| Compound | Symmetry | Method | Result | experimental value |
|---|---|---|---|---|
| spinel cadmium indium selenide | Fd-3m | HSE06 hybrid DFT | calculated energy band gap 1.07 eV | CdIn2Se4 (phase not stated): band gap = 1.55 eV (298 K) |
| Ba4OI3Cl3 | P63mc | r2SCAN+rVV10 | cell volume per atom 33.9 Å^3/atom | - |